* PdPt2NiGe2 (P3m1): GGA-PBEsol E_form -0.39 eV atom⁻¹